With r²SCAN, we obtain for a Zn atom (bonded to 3 O; to 4 O without the defect; 2.53 Å from the defect) at an O vacancy (charge 0; the missing O was bonded to 1 In, 1 Ga and 2 Zn; nearest metals Ga at 1.8 Å, In at 2.3 Å, Zn at 2.5 Å, Zn at 2.5 Å and Zn at 3.2 Å) in amorphous InGaZnO4 (remark: not checked against measurements; a learned potential made the glass; with the core hole its sign may differ) a ΔE_B(Zn 1s, initial state) with respect to the pristine-film Zn average of 0.77 eV and a Zn 1s binding energy shift in the initial-state approximation, relative to the same atom without the defect of 0.81 eV.